DFT results

optB88-vdW run on BaCuAlSi2 (space group I-4m2), As substituting for Si, 1 in 10 finished: density of states N(E) averaged over approximately EF ± 0.4 eV = 0.333 states/eV per atom